low-density amorphous structure of InGaZnO4 at 4.75 grams per cubic centimetre, Ga atom (bonded to 4 O; 2.95 Å from the defect) at interstitial H (charge -1; as H on metal; nearest metals Zn at 1.7 Å, In at 2.2 Å, In at 2.2 Å, Ga at 2.9 Å and In at 3.3 Å)
functional: LAK on r²SCAN geometries
remark: such values missed their lab check; a learned potential made the glass; usually not the lowest form at this charge; includes a lasting rearrangement of the glass
⁷¹Ga QCC (C_Q): 15.9 MHz